Computed values

We ran r2SCAN+rVV10 on WCp2H2 adsorbed on α-cristobalite SiO2(101) with 4.9 single silanols per nm² (coverage 0.61 per nm², intact) and found that its net atoms-in-molecules (Bader) charge on the adsorbate is 0.13 e and its adsorption-induced vacuum level shift is -0.88 eV.
When the H3PO4-assisted aqueous reaction Si(NH2)3-OSiH3 + H2O (Si–O cleavage, Si oxynitride cluster model) (3 extra explicit H2O, [etchant] = 1 M, associative pathway) is calculated with ωB97M-V/C-PCM//B3LYP-D4 (remark: this method missed its lab check), the ΔG(separated reactants → adduct Int4) at 25 °C is -23.4 kJ mol⁻¹, the Gibbs energy of the fifth transition state relative to the separated reactants (Si-O forms and H transfer, 25 °C) is 3.7 kJ/mol, the relative free energy ΔG of the adduct IM5 at 25 °C (separated reactants taken as zero) is -69.8 kJ mol⁻¹, the Gibbs energy of the sixth transition state relative to the separated reactants (Si-O breaks and H transfer, 25 °C) is 9.3 kJ/mol and the ΔG of the product complex vs. separated reactants (25 °C) is -22.6 kJ mol⁻¹.
When t-Hf0.5Zr0.5O2:La (P42/nmc) with 6.25% La on the cation sublattice and 1.56% charge-compensating V_O on the O sublattice (coherent with the (001) plane of the polar phase at -2% biaxial strain, in its own most stable orientation, one SQS supercell (Hf15Zr15La2O63)) is calculated with r²SCAN (remark: the same calculation in r2SCAN+rVV10 missed its lab check), the total energy difference with respect to the Pca2_1 ferroelectric film is 22.6 meV per formula unit.
When a free-standing (100) film of 6 cation layers cut from monoclinic (P21/c) ZrO2 (with 1 × (O replaced by NH) on each face per 28 Å² cell) is calculated with one-shot HSE06 on r2SCAN+rVV10 orbitals and geometries (remark: not checked against measurements; sensitive to the arrangement of H), the Δ(E_vac − E_VBM) relative to the bare film (bulk VBM, mean of the two faces) is -1.44 eV.
When Na on Zn's site at the intrinsic stacking fault on (111) in ZnSe [F-43m] (charge -1) is calculated with HSE06 on r2SCAN geometries (remark: not checked against measurements), the dopant segregation energy at the site closest to the fault plane, taken from the side of the polar fault with the lower dopant energy, negative values meaning segregation is favored is -0.036 eV.
We ran r²SCAN on an O atom (neighbours In at 2.06 Å (which has 5 O), In at 2.17 Å (6 O), Zn at 2.17 Å (5 O), In at 2.18 Å (6 O)) in amorphous multicomponent oxide with In, Ga and Zn cations in a mole ratio of 4:2:3 (quenched sample no. 6, free of defects) (remark: not checked against measurements; a learned potential made the glass) and found that its initial-state O 1s core-level shift (CLS) from the mean O binding energy in the defect-free film is 0.03 eV.
We ran HSE on monoclinic (P21/c) Hf0.5Zr0.5O2 with Ga on 6.25% of the cation sites and Ta on 6.25% of the cation sites (stress-free, one quasi-random Hf14Zr14Ga2Ta2O64 cell) (remark: not checked against measurements) and found that its mean electronic dielectric constant is 4.41.
We ran r2SCAN ΔSCF on interstitial N next to interstitial N in wurtzite GaN [P63mc] (charge 0, atom: N with 2 N at 1.24 to 1.36 Å and 1 Ga at 1.89 Å, part of the defect) (remark: such values missed their lab check) and found that its N 1s core-level shift relative to the perfect crystal is 3.58 eV, its initial-state term of ΔE_B(N 1s) (defective minus perfect crystal) is 3.21 eV and its final-state relaxation contribution to the N 1s BE shift from the perfect-lattice value is 0.37 eV.